Task: estimate the r2SCAN and PBEsol+U result for monoclinic Zn2MnSe3 [Cc] (remark: signs depend on the cell's orientation).
Answer: piezoelectric stress coefficient (e31) -0.02 C/m², piezoelectric stress coefficient (e32) -0.03 C/m², piezoelectric stress coefficient (e33) 0.04 C/m² and piezoelectric stress coefficient (e35) 0.01 C/m²

Task: estimate the r2SCAN+rVV10 and HSE06 result for tetragonal C8H8Cl2CoN4 [I4122] (remark: signs depend on the cell's orientation).
Answer: piezoelectric stress coefficient (e14) 0.04 C/m²

Q: What does r2SCAN+rVV10 and r2SCAN give for tetragonal Cd4BeTe5 [I-4] (remark: signs depend on the cell's orientation)?
A: The piezoelectric stress coefficient (e14) is 0.07 C/m², the piezoelectric stress coefficient (e15) is 0.04 C/m², the piezoelectric stress coefficient (e31) is 0.06 C/m² and the piezoelectric stress coefficient (e36) is 0.07 C/m².

Q: What does r²SCAN give for monoclinic ScGa7N8 [Cm] (remark: signs depend on the cell's orientation)?
A: The piezoelectric stress coefficient (e31) is -0.01 C/m², the piezoelectric stress coefficient (e32) is 0.08 C/m², the piezoelectric stress coefficient (e33) is -0.06 C/m² and the piezoelectric stress coefficient (e35) is -0.29 C/m².